DFT results

* ordered CuIn0.5Ga0.5Se2 (No. 121), uniaxial strain ∥ [001]: +0.75%: SevenNet-l3i5 (machine-learned potential) energy relative to the unstrained cell 0.148 meV/atom, uniaxial stress, positive in tension 0.273 GPa
* NiHI (No. 194), uniaxial strain ∥ [0001]: -1.5%: GGA-PBE energy relative to the unstrained cell 1.667 meV/atom, uniaxial stress, positive in tension -1.926 GPa
* TiW (No. 65), biaxially strained by +1% in the (010) plane: EAM (force field) energy relative to the unstrained cell 3.738 meV/atom, mean in-plane stress, positive in tension 3.525 GPa
* ordered Al0.75Ga0.25N (No. 221), biaxially strained by +2.25% in the (001) plane: LAK energy relative to the unstrained cell 11.18 meV/atom, mean in-plane stress, positive in tension 9.629 GPa
* ordered Ta0.5Nb0.5P (No. 44), biaxially strained by +2% in the (001) plane: PET-OMAD-S (machine-learned potential) energy relative to the unstrained cell 13.02 meV/atom, mean in-plane stress, positive in tension 6.720 GPa
* tantalum(V) nitride (Ta3N5) (No. 44), biaxially strained by -3% in the (001) plane: r2SCAN meta-GGA (remark: doubtful) energy relative to the unstrained cell 40.22 meV/atom
* Nb3Mo2CN4 (No. 38), biaxially strained by +1.5% in the (001) plane: SevenNet-0 (machine-learned potential) energy relative to the unstrained cell 8.891 meV/atom, mean in-plane stress, positive in tension 8.564 GPa
* Si3GeC2 (Cc), +2.4% biaxial strain in the (001) plane: CHGNet 0.3.0 (machine-learned potential) energy relative to the unstrained cell 13.50 meV/atom, mean in-plane stress, positive in tension 6.862 GPa